AFQMC run on cubic CaSiO3 perovskite (space group #221) finished: cohesive energy = 6.088 eV/atom